DFT-r2SCAN predicts that Cd2Hg4S5Se (P1, #1) (remark: doubtful: the gap is so narrow that the bands may be inverted) has a hole mass (harmonic mean over directions) of 0.088 m_e.

r²SCAN+SOC gives the (11-20) surface of Ta2BP (P63/mmc) (8.3 Å film) (remark: doubtful: it includes the strain energy of another functional's geometry) a surface energy of 3.24 J/m2.

DFT-r2SCAN gives Ca substituting for Sr in BaSr2Pd (Cmcm) (1 in 12) (remark: doubtful: the cells may differ in a second way, such as a distortion that only some of them made, so their differences needn't come from the stated change) a lattice constant a of 4.265 Å, a lattice constant b of 14.39 Å, a lattice constant c of 11.04 Å, a mean distance from the doped site to its 2 nearest neighbours of 3.029 Å and a change in volume per atom of 0.804 %.

PET-OMat-S (machine-learned potential) predicts that Zr2NiIr3 (R-3m) (remark: doubtful: the cell and its end members may not have kept one structure) has an energy of mixing from ZrNi2 and ZrIr2 in the Fd-3m structure of -56.76 meV/atom.

DFT-PBEsol gives the Sn_{Al} defect in AlMg3Zn8 (R3m, #160) (1/4 substitution) a substitution energy of 0.06 eV.

DFT-PBEsol gives the Co5CuTi6 (001) surface (Immm, #71) (12.5-Å-thick slab) a mean distance to the nearest neighbour of 2.459 Å, a distance between the film's outermost nuclei of 10.63 Å and a shortest distance between two atoms of 2.353 Å.

DFT (LDA) gives the GeMgN2 (110) surface (I-42d, #122) (10.0-Å-thick slab) an electron affinity of 3.56 eV.

DFT (LDA) gives the neutral S_{W} defect (site 2 of 2) in Nb2S7TeW2 (P3m1, #156) (36-atom host supercell, chemical potentials taken from the elemental phases) (remark: doubtful: it includes the strain energy of another functional's geometry) a formation energy of 4.35 eV.

DFT-r2SCAN gives Pt4Si4Ti3 (C2/m, #12) a lattice constant a of 7.808 Å, a lattice constant b of 12.64 Å and a lattice constant c of 3.891 Å.

vdW-DF2 gives the Ge_{Si} defect in O2Si (R-3, #148) (1/12 substitution) a calculated widest gap near the Fermi level of 5.687 eV and a calculated gap between filled and empty levels of 5.687 eV. Experiment gives undoped O2Si (quartz, P3121) a band gap of 9.0 eV (approximate).

DFT-HSE06 gives the CaScSe2 (110) surface (P4/mmm, #123) (11.2-Å-thick slab) a work function of 2.33 eV.

DFT-r2SCAN gives the Cl_{O} defect in a sheet of O3Te (1/24 substitution) (remark: doubtful) a net spin moment of the cell of 0.500 μB and a largest spin moment on one atom of 0.065 μB.

EAM (force field) predicts that PtTi2 (I4/mmm, #139) (remark: without LO-TO splitting) has a highest zone-center phonon of 262 cm-1.

DFT-PBEsol gives the La2OSn (100) surface (P4/nmm, #129) (9.4-Å-thick slab) a work function of 2.68 eV.

DFT-HSE06 predicts that the neutral V_{S} defect (site 3 of 5) in a sheet of Hf2S5SeTi (supercell size: 27 atoms) has an ionization potential of 5.68 eV.

MACE-MPA-0+D3(BJ) (machine-learned potential) predicts that SmOF (Pnma) has a volume of 13.2 Å³/atom.

MS-B86bl predicts that the neutral V_{In} defect in CaInZn (Pnma, #62) (supercell size: 24 atoms) has a density of states within about 0.4 eV of the Fermi level of 0.448 states/eV per atom.

DFT-r2SCAN gives the Pd_{Ge} defect in CuAl2-type FeGe2 (1/16 substitution) a substitution energy of -0.09 eV.

r²SCAN+SOC gives the Cu2Pd3W (110) surface (P4/mmm, #123) (7.8-Å-thick slab) a work function of 4.70 eV.

PET-OMat-S (machine-learned potential) gives WMoPd4 (P4/mmm) a bulk modulus of 193 GPa.

BEEF-vdW predicts that the Cd_{Mn} defect in orthorhombic LaMnO3 (1/8 substitution) (remark: doubtful: it includes the strain energy of another functional's geometry) has a substitution energy of 2.08 eV.

r²SCAN+D3(BJ)-ATM gives a two-dimensional crystal of S4SnTe (P2/m, #10) (1L) an electron affinity of 5.09 eV.

DFT (LDA) gives the Ag2Ca4Sr (100) surface (P2_1/m, #11) (7.7-Å-thick slab) a calculated band gap of 0.00 eV.

DFT (LDA) predicts that the CaRb2Se4Sn2 (100) surface (C2/m, #12) (7.7-Å-thick slab) (remark: doubtful: it includes the strain energy of another functional's geometry) has a surface energy of 0.27 J/m2.